Calculated properties

HSE06 run on SnB2VO6 in R-3, ε_[0001] = -0.8%, uniaxial finished: a = 4.875 Å, lattice parameter c = 15.88 Å, theoretical density = 4.379 g/cm³, average nearest-neighbor distance = 1.543 Å, distance from vanadium to the closest atom in its first coordination shell = 1.923 Å, distance from vanadium to the furthest atom in its first coordination sphere = 1.923 Å
r2SCAN run on YPd5S in P4/mmm finished: electronic DOS in a window of about ±0.2 eV centered on the Fermi energy = 0.485 states/eV per atom
r2SCAN run on TaV5Rh2 in P-4m2, (001) in-plane biaxial strain of +2% finished: V/N = 14.5 Å3/atom
r2SCAN run on Cs2NaZnF6 in Fm-3m, (111) in-plane biaxial strain of -0.5% finished: a = 8.682 Å, theoretical density = 4.753 g/cm³, average nearest-neighbor distance = 2.227 Å, distance from fluorine to the closest atom in its first coordination shell = 1.965 Å, distance from fluorine to the furthest atom in its first coordination sphere = 1.965 Å, ε_zz (z normal to the (111) plane) = 0.360 %